When a ZrNiSi(001) slab (I4/mmm, #139) (film 12.9 angstroms in thickness) is calculated with PBEsol, the surface energy σ is 2.0 J m⁻².
When the (100) surface of YTi2Co2 (I4/mmm) (8.2 Å film) is calculated with r2SCAN+rVV10, the surface energy σ is 2.2 J m⁻².
When a VSn2(0001) slab (P6422, #181) (film 7.3 angstroms in thickness) is calculated with PBEsol, the surface energy σ is 1.1 J m⁻².
When a Ti2PdN(11-20) slab (R-3m, #166) (film 8.8 angstroms in thickness) is calculated with HISS (remark: doubtful: it includes the strain energy of another functional's geometry), the surface energy σ is 2.1 J m⁻².
We ran LDA on a MgScZr(110) slab (I4mm, #107) (film 11.3 angstroms in thickness) (remark: doubtful: it includes the strain energy of another functional's geometry) and found that its surface energy σ is 1.6 J m⁻².
When a WMo2CrN4(11-20) slab (P-6m2, #187) (film 7.0 angstroms in thickness) is calculated with r²SCAN, the surface energy σ is 2.6 J m⁻².
We ran MACE-MPA-0+D3(BJ) (machine-learned potential) on a Mg2Zn3S4Te(11-20) slab (R3m, #160) (film 5.9 angstroms in thickness) and found that its surface energy σ is 0.5 J m⁻².
We ran vdW-DF-cx on a BaSr2Zn(110) slab (P4mm, #99) (film 8.5 angstroms in thickness) (remark: doubtful: it includes the strain energy of another functional's geometry) and found that its surface energy σ is 0.7 J m⁻².
When the (010) surface of KNaC2 (Pnma) (8.2 Å film) is calculated with PBEsol, the surface energy σ is 0.5 J m⁻².
When a Sn2Ge3S2Se3(010) slab (Cm, #8) (film 5.9 angstroms in thickness) is calculated with TM (remark: doubtful: it includes the strain energy of another functional's geometry), the surface energy σ is 0.4 J m⁻².
When a Ga2BN2P(100) slab (Imm2, #44) (film 9.6 angstroms in thickness) is calculated with HSE06, the surface energy σ is 1.2 J m⁻².
When a La3PtCu(010) slab (C2/m, #12) (film 8.1 angstroms in thickness) is calculated with HSE06 (remark: doubtful: it includes the strain energy of another functional's geometry), the surface energy σ is 0.9 J m⁻².
We ran r2SCAN+SOC on a Zr4CuSe4S4(001) slab (F-43m, #216) (film 15.6 angstroms in thickness) (remark: doubtful: it includes the strain energy of another functional's geometry) and found that its surface energy σ is 0.5 J m⁻².
When a rhombohedral BaBiO3(10-10) slab (R-3, #148) (film 7.1 angstroms in thickness) is calculated with PBEsol, the surface energy σ is 0.7 J m⁻².
When a UFe4Sn2(100) slab (P42/mnm, #136) (film 7.1 angstroms in thickness) is calculated with PET-OMat-S (machine-learned potential), the surface energy σ is 1.1 J m⁻².
When the (11-20) surface of SrTiO3 (R-3) (10.7 Å film) is calculated with rigid-ion Morse (force field), the surface energy σ is 1.0 J m⁻².